DFT results

r2SCAN+rVV10 run on Sn2Pt2S7Se (Cm), +1.5% uniaxial strain along [100] finished: hole mass (harmonic mean over directions) = 1.143 m_e
r²SCAN run on potassium zinc sulfide (K₆ZnS₄) (P6₃mc, no. 186), +0.75% [11-20] uniaxial strain (remark: doubtful) finished: hole mass (harmonic mean over directions) = 1.579 m_e
LDA run on GeSiO₄ (P2₁, no. 4), (001)-plane biaxial strain: +3% (remark: doubtful) finished: hole mass (harmonic mean over directions) = 2.721 m_e, energy relative to the unstrained cell = 2.332 meV/atom
PBE+D3(BJ) run on tungsten molybdenum selenide (WMoSe₄) (P-6m2, no. 187), (0001)-plane biaxial strain: +0.5% finished: hole mass (harmonic mean over directions) = 0.848 m_e, energy relative to the unstrained cell = 0.624 meV/atom, mean in-plane stress, positive in tension = 1.112 GPa
GLLB-SC run on KAg2PS4 (I-42m), +3% biaxial strain in the (100) plane, other dimensions held finished: hole mass (harmonic mean over directions) = 0.671 m_e
GFN1-xTB (tight binding) run on SnSi₄C₅ (I-4m2, no. 119) finished: hole mass (harmonic mean over directions) = 0.795 m_e, shear modulus (Hill average) = 119.7 GPa, Young's modulus (Hill average) = 298.4 GPa, elastic constant C11 = 409.1 GPa, elastic constant C12 = 57.39 GPa
PBE+D3(BJ) run on Pd3P2S8 (P-3m1), +3% uniaxial strain along [1-100], other dimensions held finished: hole mass (harmonic mean over directions) = 1.312 m_e, energy relative to the unstrained cell = 1.351 meV/atom, uniaxial stress, positive in tension = 0.728 GPa
revPBE run on lead zirconium oxide (Pb₃Zr₂O₇) (I4/mmm, no. 139), at p = 3 GPa finished: hole mass (harmonic mean over directions) = 0.572 m_e
r²SCAN run on CsRbO (F-43m), -1% biaxial strain in the (001) plane (remark: doubtful) finished: hole mass (harmonic mean over directions) = 2.543 m_e
r²SCAN run on Pb₆Cd₂S₃Se₅ (Pm, no. 6) finished: hole mass (harmonic mean over directions) = 0.300 m_e
SCAN run on scandium gallium aluminum oxide (Sc₂GaAlO₆) (P-6m2, no. 187), -2.25% [1-100] uniaxial strain finished: hole mass (harmonic mean over directions) = 1.215 m_e
r²SCAN run on gallium aluminum nitride (Ga₃AlN₄) (Pm, no. 6), at p = 4 GPa finished: hole mass (harmonic mean over directions) = 0.534 m_e